AgBiOS (No. 129) by HSE → optical dielectric constant 8.87, real part of the refractive index 2.98, refractive index anisotropy (Δn) 0.137, below-gap reflectance 0.247, electronic polarizability αe 12.4 Å³ per formula unit
Ca2Ni3O8 (C2/m) by r2SCAN+U → optical dielectric constant 6.81, ε_ionic 4.60, real part of the refractive index 2.61, refractive index anisotropy (Δn) 0.701, below-gap reflectance 0.199, electronic polarizability αe 22.6 Å³ per formula unit
BaZrS3 (No. 221) by HSE → optical dielectric constant 7.80, real part of the refractive index 2.79, refractive index anisotropy (Δn) 0.000, below-gap reflectance 0.223, electronic polarizability αe 20.9 Å³ per formula unit
SrTiN2 (No. 129) by HSE → optical dielectric constant 6.43, real part of the refractive index 2.54, refractive index anisotropy (Δn) 0.072, below-gap reflectance 0.189, electronic polarizability αe 8.92 Å³ per formula unit
Li2U3O7(PO4)2 (No. 141) by HSE → optical dielectric constant 2.89, real part of the refractive index 1.70, refractive index anisotropy (Δn) 0.091, below-gap reflectance 0.067, electronic polarizability αe 29.7 Å³ per formula unit
Bi2NiO6 (No. 58) by HSE → optical dielectric constant 6.47, real part of the refractive index 2.54, refractive index anisotropy (Δn) 0.157, below-gap reflectance 0.190, electronic polarizability αe 18.3 Å³ per formula unit
CaZrSiO5 (No. 15) by r²SCAN (remark: has imaginary modes) → optical dielectric constant 3.44, real part of the refractive index 1.86, refractive index anisotropy (Δn) 0.086, below-gap reflectance 0.090, electronic polarizability αe 11.0 Å³ per formula unit, wavenumber of the highest-lying longitudinal polar phonon 1002 cm^-1
Ca2SnVO6 (No. 14) by HSE → optical dielectric constant 4.46, real part of the refractive index 2.11, refractive index anisotropy (Δn) 0.051, below-gap reflectance 0.128, electronic polarizability αe 14.8 Å³ per formula unit
SrZnOS (P63mc) by r²SCAN → optical dielectric constant 4.39, ε_ionic 5.77, real part of the refractive index 2.10, refractive index anisotropy (Δn) 0.177, below-gap reflectance 0.125, electronic polarizability αe 9.71 Å³ per formula unit
SrGeO3 (No. 19) by HSE → optical dielectric constant 2.93, real part of the refractive index 1.71, refractive index anisotropy (Δn) 0.012, below-gap reflectance 0.069, electronic polarizability αe 7.01 Å³ per formula unit
MgCoMnO4 (No. 10) by HSE → optical dielectric constant 4.46, real part of the refractive index 2.11, refractive index anisotropy (Δn) 0.551, below-gap reflectance 0.128, electronic polarizability αe 9.37 Å³ per formula unit
CoO2 (No. 12) by HSE → optical dielectric constant 8.23, real part of the refractive index 2.87, refractive index anisotropy (Δn) 1.484, below-gap reflectance 0.233, electronic polarizability αe 5.02 Å³ per formula unit
stillwellite-type LaGeBO5 (No. 144) by r²SCAN → optical dielectric constant 3.45, ε_ionic 8.00, real part of the refractive index 1.86, refractive index anisotropy (Δn) 0.031, below-gap reflectance 0.090, electronic polarizability αe 10.5 Å³ per formula unit; vs experiment: LaGeBO5 (phase not stated): refractive index 1.8201 (single crystal, at 589.3 nm, in the basal plane, 296 K, undoped)
Sr(BF4)(PF6) (No. 189) by r²SCAN (remark: has imaginary modes) → optical dielectric constant 1.87, real part of the refractive index 1.37, refractive index anisotropy (Δn) 0.003, below-gap reflectance 0.024, electronic polarizability αe 9.13 Å³ per formula unit, wavenumber of the highest-lying longitudinal polar phonon 1135 cm^-1
double perovskite Sr2LuNbO6 by r²SCAN → optical dielectric constant 4.33, ε_ionic 27.2, real part of the refractive index 2.08, refractive index anisotropy (Δn) 0.009, below-gap reflectance 0.123, electronic polarizability αe 17.3 Å³ per formula unit
Li3SrMnN3 (No. 148) by r2SCAN and HSE06 → optical dielectric constant 5.38, ε_ionic 7.62, real part of the refractive index 2.32, refractive index anisotropy (Δn) 0.185, below-gap reflectance 0.158, electronic polarizability αe 13.2 Å³ per formula unit